DFT results

Crystal & System & Method & Remark & Result \\
\hline
α-cristobalite SiO$_{2}$(101) surface with 4.9 single silanol groups per nm² & band of the Hf-O stretch of OH bonded to Hf (mixed with the bend of OH bonded to Hf; the 3rd highest in wavenumber of 3 such; 2 modes per cell) at the reacting site before the step Hf-O-H* + GaMe3 → Hf-O-GaMe2* + CH4 (earlier: HfCl4 binds at O-H and loses Cl as HCl, then H2O replaces the grafted group's Cl with OH, releasing HCl (three times)), computational cell 1.6 nm² in area & GGA-PBEsol & such values missed their lab check in r2SCAN+rVV10 & harmonic wavenumber (intensity-weighted mean) 532 cm-1 \\
AlN(10-10), with one OH on each top Al and one H on each top N & gain peak (mostly the O-H stretch of weakly hydrogen-bonded OH bonded to Al) in the infrared difference spectrum (after less before, reacting groups only, field normal to the surface, 20 cm-1 line width) of the step O-H* + MoO2Cl2 → O-MoO2Cl* + HCl, 0.9 nm² cell & r²SCAN+rVV10 & the product may have lower forms & harmonic wavenumber 3779 cm-1 \\